At the GGA-PBEsol level, off-center Cl on the Al site in ScAl in Pm-3m, cubic (remark: not checked against measurements) shows a ΔE_f relative to the most stable Cl site (Sc-rich limit set by E_f = 0 for a native defect) of 0.00 eV, a ΔE_f relative to the most stable Cl site (Al-rich limit set by E_f = 0 for a native defect) of 0.03 eV and a ΔE_f relative to the most stable Cl site (midpoint chemical potentials) of 0.00 eV.
At the r²SCAN level, Cl on Al's site in Cu3Al in Pmmn (with the a axis shorter than b) (remark: not checked against measurements) shows a ΔE_f relative to the most stable Cl site (Cu-rich limit set by E_f = 0 for a native defect) of 0.00 eV, a ΔE_f relative to the most stable Cl site (Al-rich limit set by E_f = 0 for a native defect) of 0.17 eV and a ΔE_f relative to the most stable Cl site (midpoint chemical potentials) of 0.00 eV.
According to RPBE, Cl replacing Os in OsAl in Pm-3m, cubic (remark: not checked against measurements) has a ΔE_f relative to the most stable Cl site (Os-rich limit set by E_f = 0 for a native defect) of 0.00 eV, a ΔE_f relative to the most stable Cl site (Al-rich limit set by E_f = 0 for a native defect) of 0.00 eV and a ΔE_f relative to the most stable Cl site (midpoint chemical potentials) of 0.00 eV.
According to GGA-PBEsol, Cl replacing Si in CoSi2 in Fm-3m, cubic (remark: not checked against measurements) has a ΔE_f relative to the most stable Cl site (Co-rich limit set by E_f = 0 for a native defect) of 0.00 eV, a ΔE_f relative to the most stable Cl site (Si-rich limit set by E_f = 0 for a native defect) of 1.15 eV and a ΔE_f relative to the most stable Cl site (midpoint chemical potentials) of 0.51 eV.
According to RPBE, Cl replacing Al in AuAl2 in Fm-3m, cubic (remark: not checked against measurements) has a ΔE_f relative to the most stable Cl site (Au-rich limit set by E_f = 0 for a native defect) of 0.00 eV, a ΔE_f relative to the most stable Cl site (Al-rich limit set by E_f = 0 for a native defect) of 0.98 eV and a ΔE_f relative to the most stable Cl site (midpoint chemical potentials) of 0.00 eV.
According to GGA-PBEsol, Cl replacing Al in Al3Zr in I4/mmm, tetragonal (the 4d Al site, D023 structure) (remark: not checked against measurements) has a ΔE_f relative to the most stable Cl site (Al-rich limit set by E_f = 0 for a native defect) of 2.16 eV, a ΔE_f relative to the most stable Cl site (Zr-rich limit set by E_f = 0 for a native defect) of 0.11 eV and a ΔE_f relative to the most stable Cl site (midpoint chemical potentials) of 0.43 eV.
According to r²SCAN, a Cl interstitial defect in Al3Sc in Pm-3m, cubic (remark: not checked against measurements; a host atom left its site as it relaxed; may not be converged with the cell's size) has a ΔE_f relative to the most stable Cl site (Al-rich limit set by E_f = 0 for a native defect) of 2.50 eV, a ΔE_f relative to the most stable Cl site (Sc-rich limit set by E_f = 0 for a native defect) of 2.59 eV and a ΔE_f relative to the most stable Cl site (midpoint chemical potentials) of 2.16 eV.
According to RPBE, a Cl interstitial defect in Al3Hf in I4/mmm, tetragonal (D022 structure) (remark: not checked against measurements; a host atom left its site as it relaxed; may not be converged with the cell's size) has a ΔE_f relative to the most stable Cl site (Al-rich limit set by E_f = 0 for a native defect) of 1.75 eV, a ΔE_f relative to the most stable Cl site (Hf-rich limit set by E_f = 0 for a native defect) of 1.81 eV and a ΔE_f relative to the most stable Cl site (midpoint chemical potentials) of 1.45 eV.
According to r²SCAN, Cl replacing Si in Ti5Si3 in P63/mcm, hexagonal (remark: not checked against measurements) has a ΔE_f relative to the most stable Cl site (Ti-rich limit set by E_f = 0 for a native defect) of 0.32 eV, a ΔE_f relative to the most stable Cl site (Si-rich limit set by E_f = 0 for a native defect) of 2.94 eV and a ΔE_f relative to the most stable Cl site (midpoint chemical potentials) of 1.63 eV.
At the GGA-PBEsol level, off-center Cl on the Hf site in HfSi2 in Cmcm, orthorhombic (remark: not checked against measurements) shows a ΔE_f relative to the most stable Cl site (Hf-rich limit set by E_f = 0 for a native defect) of 3.77 eV, a ΔE_f relative to the most stable Cl site (Si-rich limit set by E_f = 0 for a native defect) of 0.08 eV and a ΔE_f relative to the most stable Cl site (midpoint chemical potentials) of 1.92 eV.
According to RPBE, Cl replacing Ru in RuAl in Pm-3m, cubic (remark: not checked against measurements) has a ΔE_f relative to the most stable Cl site (Ru-rich limit set by E_f = 0 for a native defect) of 0.45 eV, a ΔE_f relative to the most stable Cl site (Al-rich limit set by E_f = 0 for a native defect) of 0.00 eV and a ΔE_f relative to the most stable Cl site (midpoint chemical potentials) of 0.00 eV.
According to r²SCAN, a Cl interstitial defect in Al3Ta in I4/mmm, tetragonal (D022 structure) (remark: not checked against measurements; may not be converged with the cell's size) has a ΔE_f relative to the most stable Cl site (Al-rich limit set by E_f = 0 for a native defect) of 4.98 eV, a ΔE_f relative to the most stable Cl site (Ta-rich limit set by E_f = 0 for a native defect) of 2.83 eV and a ΔE_f relative to the most stable Cl site (midpoint chemical potentials) of 3.74 eV.